DFT results

(100)-oriented La$_5$Ni$_2$Al$_3$ surface (Cmcm), without spin polarization / DFT-r2SCAN / specific surface energy 0.97 J/m^2
(11$\bar{2}$0)-oriented V$_3$MoO$_6$ surface (R32) / DFT-r2SCAN / specific surface energy 1.63 J/m^2
(010)-oriented Sr$_2$SiS$_4$ surface (P2$_1$) / DFT-r2SCAN / specific surface energy 0.42 J/m^2
SrGaGe (P63/mmc), (10-14) surface / r2SCAN+rVV10 / specific surface energy 0.72 J/m^2
(210)-oriented Cu$_2$B$_2$SeS$_3$ surface (C2) / DFT-r2SCAN / specific surface energy 0.44 J/m^2
(11$\bar{2}$6)-oriented Ti$_3$VS$_6$ surface (R$\bar{3}$) / DFT-r2SCAN / specific surface energy 0.65 J/m^2
CuCd2AlS4 (I-4), (102) surface / DFT-r2SCAN / specific surface energy 0.56 J/m^2
(001)-oriented Mg$_2$Ag surface (I4/mmm) / DFT-r2SCAN / specific surface energy 0.78 J/m^2
(11$\bar{3}$)-oriented HfTi$_4$N surface (C2/c) / DFT-PBEsol / specific surface energy 2.34 J/m^2
(11$\bar{1}$)-oriented RuAsTe surface (P2$_1$/c) / DFT-r2SCAN / specific surface energy 1.20 J/m^2
(100)-oriented In$_4$Te surface (I4/m) / r2SCAN+rVV10 (remark: perhaps lowered by a distortion) / specific surface energy 0.44 J/m^2
fresnoite (Ba$_2$TiSi$_2$O$_8$), (201) facet / DFT-r2SCAN (remark: may be polar) / specific surface energy 1.03 J/m^2
(01$\bar{1}$2)-oriented perovskite lanthanum tungsten nitride surface / DFT-r2SCAN (remark: may be polar) / specific surface energy 1.70 J/m^2
(101)-oriented GaTaBr$_8$ surface (Cmcm) / DFT-r2SCAN / specific surface energy 0.03 J/m^2
(0001)-oriented KNi$_2$Ga$_9$ surface (P6/mmm), without spin polarization / DFT-r2SCAN / specific surface energy 0.74 J/m^2
Y2Ni2In (P4/mbm), (100) surface, no spin / DFT-r2SCAN / specific surface energy 1.43 J/m^2
(10$\bar{1}$0)-oriented hafnium lead carbide MAX phase surface / DFT-r2SCAN / specific surface energy 1.55 J/m^2
(100)-oriented RuTeSe surface (P2$_1$3) / r2SCAN+rVV10 / specific surface energy 1.21 J/m^2
(11$\bar{2}$1)-oriented MgTa$_2$N$_3$ surface (P6$_3$/mcm) / DFT-r2SCAN / specific surface energy 2.64 J/m^2
Sr2GaSbO6 (I4/m), (100) surface / r2SCAN+rVV10 / specific surface energy 1.62 J/m^2
(100)-oriented NiGa$_5$ surface (I4/mcm), without spin polarization / DFT-r2SCAN / specific surface energy 0.87 J/m^2
(10$\bar{1}$4)-oriented Zn$_4$Ta$_2$O$_9$ surface (P$\bar{3}$c1) / DFT-r2SCAN / specific surface energy 1.04 J/m^2
(0001)-oriented Ti$_4$TaOs surface (P3m1) / DFT-r2SCAN / specific surface energy 2.14 J/m^2
(100)-oriented ScTi surface (Pbcm) / DFT-r2SCAN / specific surface energy 0.95 J/m^2